First-principles data

Formula; Case; Functional; Remark; Result
adsorbate-free W(110); one impact of a neutral 25 eV F atom, incident along the normal, on a line that passes 0.87 Å from W at the top and 0.84 Å from W 2.1 Å below the top, slab at 0 K, depths below the host's highest atom, negative above it; r²SCAN molecular dynamics; one trajectory, not a mean; "kinetic energy of the slab (at 0.5 fs) 0.00 eV; kinetic energy of the slab (at 4.3 fs) 0.00 eV; kinetic energy of the slab (at 8 fs) 0.01 eV; kinetic energy of the slab (at 11.8 fs) 0.05 eV; kinetic energy of the slab (at 13.8 fs) 0.82 eV; kinetic energy of the slab (at 17 fs) 3.58 eV"
monolayer of MoS2; one impact of a neutral 15 eV Ar atom, incident along the normal, aimed at a point 0.1 Å from the highest atom, which is S, on a line that passes 0.10 Å from S at the top and 1.73 Å from Mo 1.6 Å below the top, slab at 0 K, depths below the host's highest atom, negative above it; r²SCAN molecular dynamics; one trajectory, not a mean; "kinetic energy of the slab (at 1.3 fs) 0.00 eV; kinetic energy of the slab (at 8.9 fs) 0.00 eV; kinetic energy of the slab (at 16.7 fs) 0.02 eV; kinetic energy of the slab (at 25.1 fs) 0.82 eV; kinetic energy of the slab (at 29.4 fs) 2.48 eV; kinetic energy of the slab (at 56.8 fs) 5.47 eV"
adsorbate-free Cu(111); one impact of a neutral 25 eV H atom, incident along the normal, aimed at a point 0.1 Å from the highest Cu atom, on a line that passes 0.10 Å from Cu at the top and 1.36 Å from Cu 2.1 Å below the top, slab at 0 K, depths below the host's highest atom, negative above it; r²SCAN molecular dynamics; "the pseudopotentials make the closest collision's repulsion too high; one trajectory, not a mean; leaves out the loss to the electrons, which may be larger"; "kinetic energy of the slab (at 5.3 fs) 1.51 eV; kinetic energy of the slab (at 6.2 fs) 1.48 eV; kinetic energy of the slab (at 46.5 fs) 0.50 eV"
clean MgO(100) surface; one impact of a neutral 35 eV Ar atom, incident along the normal, on a line that passes 1.09 Å from O at the top and 1.11 Å from Mg at the top, slab at 0 K, depths below the host's highest atom, negative above it; r²SCAN molecular dynamics; "the total energy wasn't well conserved; one trajectory, not a mean"; kinetic energy of the slab (at 239.3 fs) 9.84 eV
bare m-HfO2(-111) surface; one impact of a neutral 15 eV Ar atom, incident along the normal, on a line that passes 0.80 Å from O 1.2 Å below the top and 1.59 Å from Hf 1.2 Å below the top, slab at 0 K, depths below the host's highest atom, negative above it; r²SCAN molecular dynamics; "the total energy wasn't well conserved; one trajectory, not a mean"; kinetic energy of the slab (at 227.7 fs) 5.29 eV
bare silicon (100) with p(2×2) dimer buckling; one impact of a neutral 15 eV Ar atom, incident along the normal, on a line that passes 1.79 Å from Si at the top and 0.84 Å from Si 1.4 Å below the top, slab at 0 K, depths below the host's highest atom, negative above it; r²SCAN molecular dynamics; one trajectory, not a mean; "kinetic energy of the slab (at 1.3 fs) 0.00 eV; kinetic energy of the slab (at 8.9 fs) 0.00 eV; kinetic energy of the slab (at 16.6 fs) 0.01 eV; kinetic energy of the slab (at 24.5 fs) 0.12 eV; kinetic energy of the slab (at 33 fs) 0.60 eV; kinetic energy of the slab (at 42.6 fs) 1.78 eV"
rearranged amorphous Si3N4 with NH2 and NH groups; one impact of a neutral 50 eV Ar atom, incident along the normal, on a line that passes 1.12 Å from N 4.2 Å below the top and 0.41 Å from Si 5.2 Å below the top, slab at 0 K, depths below the host's highest atom, negative above it; r²SCAN molecular dynamics; "one trajectory, not a mean; a learned potential made the glass"; "kinetic energy of the slab (at 0.8 fs) 0.00 eV; kinetic energy of the slab (at 5 fs) 0.00 eV; kinetic energy of the slab (at 9.2 fs) 0.01 eV; kinetic energy of the slab (at 13.4 fs) 0.04 eV; kinetic energy of the slab (at 17.6 fs) 0.09 eV; kinetic energy of the slab (at 21.9 fs) 0.12 eV"
(0001) graphite surface; one impact of a neutral 5 eV Ar atom, incident at 60° from the normal, on a line that passes 1.38 Å from C at the top and 1.31 Å from C at the top, slab at 0 K, depths below the host's highest atom, negative above it; r²SCAN molecular dynamics; "the total energy wasn't well conserved; one trajectory, not a mean"; "kinetic energy of the slab (at 1.3 fs) 0.00 eV; kinetic energy of the slab (at 15.6 fs) 0.01 eV; kinetic energy of the slab (at 28.6 fs) 0.03 eV; kinetic energy of the slab (at 41.6 fs) 0.10 eV; kinetic energy of the slab (at 57.2 fs) 0.31 eV; kinetic energy of the slab (at 72.8 fs) 0.49 eV"
bare Mo(110); one impact of a neutral 25 eV Cl atom, incident along the normal, on a line that passes 0.87 Å from Mo at the top and 0.84 Å from Mo 2.1 Å below the top, slab at 0 K, depths below the host's highest atom, negative above it; r²SCAN molecular dynamics; one trajectory, not a mean; "kinetic energy of the slab (at 32.2 fs) 11.20 eV; kinetic energy of the slab (at 42.2 fs) 11.78 eV; kinetic energy of the slab (at 51 fs) 11.14 eV; kinetic energy of the slab (at 59.6 fs) 10.52 eV; kinetic energy of the slab (at 68.5 fs) 8.41 eV; kinetic energy of the slab (at 113.3 fs) 4.36 eV"
adsorbate-free Pt(111); one impact of a neutral 6.8 eV Xe atom, incident at 30° from the normal, on a line that passes 1.73 Å from Pt at the top and 1.21 Å from Pt at the top, slab at 0 K, depths below the host's highest atom, negative above it; r²SCAN molecular dynamics; one trajectory, not a mean; "kinetic energy of the slab (at 119.4 fs) 1.66 eV; kinetic energy of the slab (at 161.4 fs) 1.85 eV; kinetic energy of the slab (at 197.4 fs) 1.81 eV; kinetic energy of the slab (at 233.4 fs) 1.17 eV; kinetic energy of the slab (at 305.4 fs) 1.59 eV; kinetic energy of the slab (at 341.4 fs) 2.12 eV"
amorphous SiO2 with 1.4 free OH groups per nm²; one impact of a neutral 35 eV Ar atom, incident along the normal, aimed at a point 0.1 Å from the highest Si atom, on a line that passes 1.28 Å from O at the top and 1.96 Å from H 0.1 Å above the top, slab at 0 K, depths below the host's highest atom, negative above it; r²SCAN molecular dynamics; "one trajectory, not a mean; a learned potential made the glass"; "kinetic energy of the slab (at 39.8 fs) 19.55 eV; kinetic energy of the slab (at 56.2 fs) 14.25 eV; kinetic energy of the slab (at 71 fs) 11.94 eV; kinetic energy of the slab (at 86 fs) 9.75 eV; kinetic energy of the slab (at 126.5 fs) 12.61 eV; kinetic energy of the slab (at 207.6 fs) 9.17 eV"